crystal, symmetry, case, theory, remark, photon energy at which absorption reaches 1 per μm [eV]
manganese chromium niobium oxide MnCrNbO6, "P312, no. 149", "gap: HSE06, wavelength: 193, thickness: 500", "r2SCAN with independent particles and HSE06's gap, where absorption reaches 1 per μm", "by direct transitions alone, 0.11 eV above the indirect gap", 2.66
neodymium tungsten nitride NdWN3, "Pna21, no. 33", "gap: own, wavelength: 1550, thickness: 500", "r2SCAN with independent particles and r2SCANh's gap, where absorption reaches 1 per μm", -, 2.14
ordered In0.5Ga0.5Se, "R3m, no. 160", -, "r2SCAN+rVV10 with independent particles and HSE06's gap, where absorption reaches 1 per μm", -, 1.43
magnesium tantalum oxide Mg6TaO8, "Cmme, no. 67", "gap: G0W0, wavelength: 589, thickness: 500", "r2SCAN with independent particles and G0W0's gap, where absorption reaches 1 per μm", "by direct transitions alone, 0.34 eV above the indirect gap", 2.76
radium copper oxide Ra2CuO3, "Immm, no. 71", -, "r2SCAN+U with independent particles and r2SCAN+U's gap, where absorption reaches 1 per μm", "by direct transitions alone, 0.13 eV above the indirect gap", 1.42
bismuth orthoniobate (BiNbO4), "C2/c, no. 15", "gap: HSE06, wavelength: 450, thickness: 500", "r2SCAN with independent particles and HSE06's gap, where absorption reaches 1 per μm", "by direct transitions alone, 0.10 eV above the indirect gap", 3.81
Mg2Zn5Al2O14H14Br4Cl2F4, P-1, -, "r2SCAN+rVV10 with independent particles and HSE06's gap, where absorption reaches 1 per μm", "by direct transitions alone, 0.12 eV above the indirect gap", 3.12
Ta2O3Cl3, "P4/mmm, no. 123", "gap: G0W0, wavelength: 444, thickness: 500", "r2SCAN with independent particles and G0W0's gap, where absorption reaches 1 per μm", "by direct transitions alone, 0.10 eV above the indirect gap", 2.74